DFT results

the reaction Co(iPr-dad)2(g) + Al(CH3)3(g) → CoAl(s) + 5 CH3CCH(g) + 4 HCN(g) + 17/2 H2(g) (iPr-dad: 1,4-diisopropyl-1,4-diazabutadiene) was studied in ωB97M(2) with measured sublimation enthalpies and rev-vdW-DF2's formation energy of the solid (remark: the same calculation in ωB97M-V missed its lab check), where its enthalpy of reaction at 298 K equals 15.14 eV.

the reaction 3 MoO2Br2(g) + 4 H2(g) → Mo(s) + 2 MoOBr3(g) + 4 H2O(g) was studied in ωB97M(2) with measured sublimation enthalpies (remark: the same calculation in ωB97M-V missed its lab check), where its enthalpy of reaction at 298 K equals -0.17 eV.

the reaction Ni(iPr-amd)2(g) + Si2H6(g) → NiSi2(s) + 2 CH3CH(CH3)NC(CH3)NC(CH3)CH3(g) + 4 H2(g) (iPr-amd: N,N'-diisopropylacetamidinate) was studied in ωB97M-V with measured sublimation enthalpies and rev-vdW-DF2's formation energy of the solid (remark: this method missed its lab check), where its enthalpy of reaction at 298 K equals -0.95 eV.

the reaction Ti(C6H6)2(g) + 2 Al(CH3)2Cl(g) + 39/2 H2(g) → TiAl(s) + Al(CH3)Cl2(g) + 15 CH4(g) was studied in CCSD(T) with measured sublimation enthalpies and rev-vdW-DF2's formation energy of the solid, where its enthalpy of reaction at 298 K equals -13.42 eV.

the reaction IrH(PF3)4(g) + 23/3 NH3(g) → Ir(s) + 23/6 N2(g) + 4 PH3(g) + 12 HF(g) was studied in ωB97M-V with measured sublimation enthalpies (remark: this method missed its lab check), where its enthalpy of reaction at 298 K equals 12.89 eV.

the reaction MoF6(g) + 7 SiH2Cl2(g) → MoSi2(s) + 7/2 SiCl4(g) + 3/2 SiF4(g) + 7 H2(g) was studied in CCSD(T) with measured sublimation enthalpies and rev-vdW-DF2's formation energy of the solid, where its enthalpy of reaction at 298 K equals -11.27 eV.

the reaction 11 Al(C2H5)3(g) + 2 Ta(CH3)3Cl2(g) → Ta2Al(s) + 6 Al(C2H5)2(CH3)(g) + 4 Al(C2H5)2Cl(g) + 13/2 C2H4(g) + 13/2 C2H6(g) was studied in ωB97M(2) with measured sublimation enthalpies and rev-vdW-DF2's formation energy of the solid (remark: the same calculation in ωB97M-V missed its lab check), where its enthalpy of reaction at 298 K equals -2.70 eV.

Within ωB97M-V with measured sublimation enthalpies, Ru(CO)5 (g) + 5 N2O (g) = Ru (s) + 5 CO2 (g) + 5 N2 (g) (remark: this method missed its lab check) is found to have an enthalpy of reaction at 298 K of -17.67 eV.

the reaction 3 MoBr4(g) + 1/2 Si2Cl6(g) + 15/2 H2(g) → Mo3Si(s) + 12 HBr(g) + 3 HCl(g) was studied in ωB97M-V with measured sublimation enthalpies and rev-vdW-DF2's formation energy of the solid (remark: this method missed its lab check), where its enthalpy of reaction at 298 K equals -0.05 eV.

the overall reaction TaBr5(g) + (9/4) Si2H6(g) = TaSi2(s) + (5/2) SiBr2(g) + (27/4) H2(g) was studied in ωB97M(2) with measured sublimation enthalpies and rev-vdW-DF2's formation energy of the solid (remark: the same calculation in ωB97M-V missed its lab check), where its enthalpy of reaction at 298 K equals 1.44 eV.

the reaction IrH(PF3)4(g) + 1/3 Si3H8(g) → IrSi(s) + 4 PF3(g) + 11/6 H2(g) was studied in ωB97M-V with measured sublimation enthalpies and rev-vdW-DF2's formation energy of the solid (remark: this method missed its lab check), where its enthalpy of reaction at 298 K equals 0.79 eV.

the reaction Ru(Me-amd)2(CO)2(g) + 2 [Al(CH3)2Cl]2(g) → RuAl2(s) + 2 Al(CH3)Cl2(g) + 2 CH3CHNCH3(g) + CH2NH(g) + HCN(g) + 2 CO(g) + 6 CH3(g) (Me-amd: N,N'-dimethylacetamidinate) was studied in CCSD(T) with measured sublimation enthalpies and rev-vdW-DF2's formation energy of the solid, where its enthalpy of reaction at 298 K equals 14.47 eV.